{"compound": "tetragonal InRu2Y3", "space_group": "P4/mmm", "method": "PET-OMat-S (machine-learned potential)", "bulk modulus B [GPa]": 83}
{"compound": "orthorhombic CsPdRbS2", "space_group": "Imm2", "system": "neutral lithium interstitial defect (Li_i), 35-atom cell, μi = μi(pure element)", "method": "TM", "remark": "doubtful: it includes the strain energy of another functional's geometry", "formation enthalpy [eV]": 0.52}
{"compound": "hexagonal Ag6AlMg", "space_group": "P-6m2", "system": "neutral nitrogen interstitial defect (N_i), 24-atom cell, μi = μi(pure element)", "method": "LDA", "remark": "doubtful: it includes the strain energy of another functional's geometry", "formation enthalpy [eV]": 0.01}
{"compound": "rhombohedral Ba6IrPt2", "space_group": "R-3", "method": "r2SCAN", "electronic DOS in a window of about ±0.4 eV centered on the Fermi energy [states/eV per atom]": 0.632}
{"compound": "HfS2Br2", "space_group": "C2/m", "method": "rev-vdW-DF2", "lowest zone-center optical phonon frequency (negative if imaginary) [cm-1]": 64.57}
{"compound": "MgHg3SeTe3", "space_group": "Pmm2", "method": "PBEsol", "ρ [g cm⁻³]": 6.940, "mean nearest-neighbour distance [Å]": 2.725, "unit-cell parameter a [Å]": 4.531, "unit-cell edge length b [Å]": 9.026, "c-axis length [Å]": 6.364, "mean separation ⟨d⟩ between mercury and its 4 closest neighbors [Å]": 2.791}
{"compound": "In2AlAs3", "space_group": "C2221", "system": "(110) surface, 11.3 Å film", "method": "HSE06", "calculated Eg^dir [eV]": 1.534}
{"compound": "monoclinic Ni5V", "space_group": "C2/m", "method": "HISS", "calculated band-gap energy [eV]": 0.00}
{"compound": "orthorhombic CsRbSbTl(010) surface", "space_group": "Imm2", "system": "slab thickness = 6.2 Å", "method": "HSE06", "calculated band-gap energy [eV]": 0.57}
{"compound": "trigonal AuBiIn", "space_group": "P3m1", "method": "PBEsol", "ΔHf [eV/atom]": -0.13}
{"compound": "tetragonal Ni3Ta2", "space_group": "P4/nmm", "method": "PBEsol", "ΔHf [eV/atom]": -0.31}
{"compound": "orthorhombic BiIn3S2SeTe3", "space_group": "Imm2", "method": "r2SCAN", "volume [A^3/atom]": 27.9}
{"compound": "tetragonal neptunium diarsenide (NpAs2)", "space_group": "P4/nmm", "system": "(100) surface, slab thickness = 5.9 Å", "method": "PBEsol", "workfunction [eV]": 3.91}
{"compound": "ScAsTe", "space_group": "P4/nmm", "system": "neutral Te vacancy, 24-atom cell", "method": "PBEsol", "remark": "doubtful", "electronic DOS in a window of about ±0.4 eV centered on the Fermi energy [states/eV per atom]": 0.271}
{"compound": "tetragonal TaTeTi", "space_group": "P4/nmm", "method": "rev-vdW-DF2", "electronic DOS in a window of about ±0.4 eV centered on the Fermi energy [states/eV per atom]": 0.724}
{"compound": "triclinic Hg2STe5Zn4", "space_group": "P1", "method": "PBEsol", "calculated largest eigenvalue gap in the neighborhood of the Fermi level [eV]": 0.225, "calculated E_LUMO − E_HOMO [eV]": 0.225}
{"compound": "orthorhombic B2NP(110) surface", "space_group": "Pmc21", "system": "slab thickness = 5.0 Å", "method": "HSE12", "calculated band-gap energy [eV]": 3.50}
{"compound": "monoclinic Ge2Sn", "space_group": "Cm", "system": "arsenic substitutional on germanium (As_Ge) (site 6 of 8), 1 in every 24 substituted", "method": "r²SCAN+SOC", "remark": "doubtful: it includes the strain energy of another functional's geometry", "substitutional energy [eV]": 0.45}
{"compound": "ScSb3Se4Te2", "space_group": "Pm", "method": "rVV10", "ΔHf [eV/atom]": -0.56}
{"compound": "Ta3WMo8", "space_group": "Immm", "system": "(001) surface, 9.5 Å film", "method": "SCAN+rVV10", "workfunction [eV]": 4.16}
{"compound": "tetragonal Ge5N8Zr", "space_group": "I-4", "system": "neutral missing germanium atom (v_Ge) (site 2 of 2), supercell size: 28 atoms", "method": "r²SCAN+D3(BJ)", "remark": "doubtful: the cell, or its vacuum, may be too small for this result", "net spin magnetization integrated over the cell [Bohr magnetons]": 2, "maximum spin magnetic moment on a single atom [Bohr magnetons]": 0.624}
{"compound": "triclinic CaLa2O4RhS2", "space_group": "P-1", "method": "HISS", "remark": "doubtful", "calculated band-gap energy [eV]": 1.80}
{"compound": "rhombohedral MoS3SeTa", "space_group": "R3m", "system": "bromine substitutional on selenium (Br_Se), 1 in every 4 substituted", "method": "HISS", "electronic DOS in a window of about ±0.4 eV centered on the Fermi energy [states/eV per atom]": 0.279}
{"compound": "Sr3SiO5", "space_group": "P4/ncc", "system": "Ga substituting for Si, 1 in 4", "method": "r²SCAN+rVV10", "net spin magnetization integrated over the cell [Bohr magnetons]": 1, "maximum spin magnetic moment on a single atom [Bohr magnetons]": 0.228}
{"compound": "monoclinic NbSe8TaTi2", "space_group": "Cm", "method": "HSE06", "calculated band-gap energy [eV]": 0.00}
{"compound": "tetragonal AgAs2LiRa(100) surface", "space_group": "I-4m2", "system": "slab thickness = 9.2 Å", "method": "r2SCAN", "electronic DOS in a window of about ±0.2 eV centered on the Fermi energy [states/eV per atom]": 0.055}
{"compound": "Li2B2S5", "space_group": "Cmcm", "system": "Ge substituting for B, 1 in 8", "method": "r2SCAN", "remark": "doubtful", "calculated largest eigenvalue gap in the neighborhood of the Fermi level [eV]": 1.015}
{"compound": "NbV3Ir4", "space_group": "I4/mmm", "method": "PBEsol", "ΔHf [eV/atom]": -0.47}
{"compound": "orthorhombic CrLaS3(001) surface", "space_group": "Pnma", "system": "slab thickness = 13.0 Å", "method": "HISS", "maximum spin magnetic moment on a single atom [Bohr magnetons]": 3.043}
{"compound": "majindeite (Mg2Mo3O8)", "system": "cadmium substitutional on molybdenum (Cd_Mo), 1 in every 6 substituted", "method": "r²SCAN+D3(BJ)-ATM", "remark": "doubtful: this method may have relaxed the cell to another structure than the given one", "substitutional energy [eV]": 3.28}
{"compound": "orthorhombic AgCu2GaS4(110) surface", "space_group": "Pmn21", "system": "slab thickness = 9.7 Å", "method": "GAM", "electronic DOS in a window of about ±0.2 eV centered on the Fermi energy [states/eV per atom]": 0.758}
{"compound": "4Hb-tantalum diselenide", "space_group": "P63/mmc", "system": "sodium substitutional on tantalum (Na_Ta) (site 2 of 2), 25% Na-doped", "method": "r²SCAN+D3(BJ)", "unit-cell parameter a [Å]": 3.422, "c-axis length [Å]": 26.34, "average nearest-neighbor distance at the 6-coordinate dopant site [Å]": 2.966, "relative variation of the volume per atom [%]": 1.755}